[r2SCAN on HSE06 geometries] monoclinic HfO₂, La-F pair (La(Hf)–F(O)), charge -1, spin 1/2, on the O site with 3 Hf at a mean 2.08 Å, about C1 symmetry, nucleus: La with 6 O at 2.22 to 2.43 Å and 1 F at 2.34 Å, part of the defect, 4.23 Å from the atom with the most spin (remark: hardly checked against measurements for such a metal; this charge is never the stable one; the isotropic part lacks core polarization): isotropic HFCC for lanthanum-139 = -0.40 MHz, axial component T of the ¹³⁹La A-tensor (A∥ = a_iso + 2T) = 0.20 MHz
[r2SCAN+rVV10 on rev-vdW-DF2 geometries] bare θ-TaN(0001), ending in Ta, ordered monolayer of the carboxylic acid C19H38O2 (R-COOH → RCOO* + ½ H2, R = octadecyl), 5.38 molecules per nm², 2 per cell (remark: this kind of calculation missed its lab check; such changes were mostly too negative; a carboxylate has bent over, and binds through its carbon too): WF shift vs. uncoated substrate = -1.84 eV